DFT results

According to PET-MAD-S 1.6 (machine-learned potential), Y$_3$CuPbS$_7$ (No. 173) has a lowest zone-centre optic mode frequency (negative when imaginary) of 37.09 1/cm. At the HSE06 level, MgCd$_2$ZnSO$_3$ (No. 6) (uniaxial strain ε = -0.8% along [010]) shows a computed minimum direct band gap of 1.641 eV, a strain energy per atom of 0.282 meV per atom and a uniaxial stress σ (positive in tension) of -0.719 GPa.